Calculated properties

According to DFT (PBEsol), Pb substituting for Al in LaYAl2O6 (space group R32) (1 in 8) (remark: doubtful) has a substitution energy E_sub of 8.56 eV.

At the r2SCAN meta-GGA level, sulfur incorporated on the germanium sublattice (SGe) in wurtzite SiGe (sublattice concentration 1/18) (remark: doubtful: it includes the strain energy of another functional's geometry) shows a substitution energy E_sub of 1.64 eV.

According to DFT (PBE), nickel incorporated on the copper sublattice (NiCu) (next to 4 Al and 4 Cu) in β1-Cu3Al (sublattice concentration 1/24) (remark: doubtful: it includes the strain energy of another functional's geometry) has a substitution energy E_sub of -0.56 eV.

At the r2SCAN meta-GGA level, Pb substituting for Ta in AlB2-type TaB2 (space group P6/mmm) (1 in 8) shows a substitution energy E_sub of 8.48 eV.

At the PET-OMAD-S (machine-learned potential) level, cesium incorporated on the barium sublattice (CsBa) in BaFe2PAs (space group I4mm) (sublattice concentration 1/5) shows a substitution energy E_sub of 1.80 eV.

At the DFT (PBE) level, titanium incorporated on the tungsten sublattice (TiW) (next to 10 Si) in W3MoGeSi7 (space group Amm2) (sublattice concentration 1/6) shows a substitution energy E_sub of -0.40 eV.

According to SevenNet-l3i5 (machine-learned potential), Mn substituting for Ta in TaNbC2 (space group R-3m) (1 in 7) has a substitution energy E_sub of 2.38 eV.

According to DFT-LDA, iodine incorporated on the selenium sublattice (ISe) in Hg3SeTe2 (space group P3m1) (sublattice concentration 1/4) has a substitution energy E_sub of -0.25 eV.

According to r2SCAN meta-GGA, zirconium incorporated on the lanthanum sublattice (ZrLa) in D03 Mg3La (sublattice concentration 1/8) (remark: doubtful: it includes the strain energy of another functional's geometry) has a substitution energy E_sub of 1.19 eV.

At the MACE-MPA-0 (machine-learned potential) level, tin incorporated on the indium sublattice (SnIn) in CuPt-ordered InGaAs2 (sublattice concentration 1/7) shows a substitution energy E_sub of 0.67 eV.

According to PET-OMat-S+D3(BJ) (machine-learned potential), lead incorporated on the antimony sublattice (PbSb) in half-Heusler YPtSb (sublattice concentration 1/8) has a substitution energy E_sub of 1.12 eV.

According to MACE-MPA-0 (machine-learned potential), manganese incorporated on the titanium sublattice (MnTi) in TiNbSiGe (space group Cm) (sublattice concentration 1/8) has a substitution energy E_sub of 1.12 eV.